Simulation summary

crystal, space group, case, functional, result, measured
ordered Sc0.75Al0.25N, "I4/mmm, No. 139", +0.5% biaxial strain in the (001) plane, DFT-r2SCAN, computed smallest direct gap 0.776 eV, -
ordered Mg0.5Zn0.5S, "R3m, No. 160", -4.5% biaxial strain in the (0001) plane, DFT-HSE06, computed smallest direct gap 3.712 eV, -
Ba6Se3TeS2, "C2/m, No. 12", -2% biaxial strain in the (001) plane, v2-sregTM, computed smallest direct gap 1.865 eV, -
AgP2, P21/c, +1% biaxial strain in the (100) plane, GW (G0W0 from r²SCAN), computed smallest direct gap 1.205 eV, -
HgCd3S2Te2, P3m1, -, HSE12s, computed smallest direct gap 0.575 eV, -
CsCaCO3F, "P-6m2, No. 187", -, DFT-HSE06, computed smallest direct gap 6.119 eV, -
ZnPb3O4, Pmm2, on the lattice of ZnSn3O4, DFT-r2SCAN, computed smallest direct gap 1.700 eV, -
Cs2RbInF4, "P2/m, No. 10", -, DFT-HSE06, computed smallest direct gap 4.438 eV, -
Al4GeO8, "C2/m, No. 12", "+2% uniaxial strain along [100], other dimensions held", DFT-HSE06, computed smallest direct gap 5.867 eV, -
Ir4P4Te3S, "R3, No. 146", -3% biaxial strain in the (0001) plane, MGGAC, computed smallest direct gap 2.033 eV, -
Sr4As2O, "I4mm, No. 107", -, DFT-r2SCAN, computed smallest direct gap 1.627 eV, -
Mg4Sb2O, "I4/mmm, No. 139", -, r²SCANh, computed smallest direct gap 1.739 eV, -
fluorine, "P63/m, No. 176", at 2 GPa, HSE06+D3, computed smallest direct gap 6.566 eV, -
ordered Sn0.125Si0.875, "Cm, No. 8", -, GFN1-xTB (tight binding), computed smallest direct gap 0.490 eV, -
chalcopyrite magnesium silicon phosphide, -, at 1 GPa, DFT-PBEsol, computed smallest direct gap 1.089 eV, "MgSiP2 (chalcopyrite, I-42d) at ambient pressure: band gap = 2.03 eV"
orthorhombic tantalum(V) nitride, -, "+2.25% biaxial strain in the (010) plane, other dimensions held", DFT-r2SCAN, computed smallest direct gap 1.783 eV, -
Ga2AlInAs3Sb, "Cm, No. 8", +2% biaxial strain in the (100) plane, revTPSS, computed smallest direct gap 0.161 eV, -
ordered AlP0.5As0.5, "R3m, No. 160", on the lattice of Ga2PAs, M06-HF, computed smallest direct gap 7.108 eV, -
CsKLuInCl6, "R3, No. 146", -, PBE0, computed smallest direct gap 5.130 eV, -
MgCd4S2Se3, Imm2, -, DFT-PBEsol, computed smallest direct gap 0.941 eV, -
stannite silver zinc tin sulfide, -, -, DFT-HSE06, computed smallest direct gap 1.398 eV, -
InGa4As2Sb3, "Imm2, No. 44", +2% biaxial strain in the (001) plane, DFT-HSE06, "computed smallest direct gap 0.355 eV; energy relative to the unstrained cell 6.328 meV/atom; mean in-plane stress, positive in tension 1.804 GPa", -
NaTlInNbTe4, "I222, No. 23", -, PBE0, computed smallest direct gap 2.198 eV, -
KNaCa2I2Br4, Amm2, -, DFT-HSE06, computed smallest direct gap 4.530 eV, -